Computed values

| Crystal | Space group | Case | Method | Remark | ΔE_f [eV/atom] | observed |
|---|---|---|---|---|---|---|
| CdI2-type FeBr2 | P-3m1 | - | PET-OMat-S (machine-learned potential) | doubtful: it includes the strain energy of another functional's geometry | -0.55 | formation enthalpy -249.8 kJ/mol (298 K) |
| AsIn2Sb | P-4m2, tetragonal | - | r2SCAN+D3(BJ) | doubtful: it includes the strain energy of another functional's geometry | -0.26 | - |
| B4C4LaY | P4/m, tetragonal | - | GGA-PBE | - | -0.48 | - |
| CdO4SiZn | I2_12_12_1, orthorhombic | - | r²SCAN | doubtful: it includes the strain energy of another functional's geometry | -2.15 | - |
| Au2BaGa3 | P-3m1, trigonal | - | r²SCAN | - | -0.45 | - |
| W3GeSi5 | Fmm2 | - | optB88-vdW | doubtful: it includes the strain energy of another functional's geometry | -0.10 | - |
| GeO4Si | C222_1, orthorhombic | - | LAK | - | -2.41 | - |
| PtCuAl4 | P4/mmm | - | PET-MAD-S 1.6 (machine-learned potential) | - | -0.57 | - |
| C12Li | P6/mmm, hexagonal | two-dimensional crystal, 1L | PBE+D3(BJ) | - | -0.05 | - |
| Ge4HfSi4TiZr2 | C2, monoclinic | - | vdW-DF-C09 | doubtful: it includes the strain energy of another functional's geometry | -0.56 | - |
| CdMoO6Te | P-42_1m, tetragonal | two-dimensional crystal, 1L | DFT-LDA | doubtful: it includes the strain energy of another functional's geometry | -1.76 | - |
| Cd3Cl4F2 | I4/mmm, tetragonal | - | GGA-PBEsol | - | -1.35 | - |